Simulation summary

Task: estimate the optB88-vdW//rev-vdW-DF2 result for the reaction Ni(dmap)2* → Ni(dmap)* + dmap* on Al-terminated NiAl(100) (dmap: 1-dimethylamino-2-propoxide) (remark: the same calculation in rev-vdW-DF2 missed its lab check; a bond is so stretched that an adsorbate may be little more than its pieces).
Answer: transition-state energy relative to the adsorbed reactant 0.17 eV

Task: estimate the HISS result for H interstitial in amorphous In-Si-O (In:Si = 14:1) (site-averaged value) (remark: a learned potential made the glass; not checked against measurements).
Answer: energy below the CB edge at which the +1 and -1 charge states have equal formation energies (only the hydride counted for -1) -1.07 eV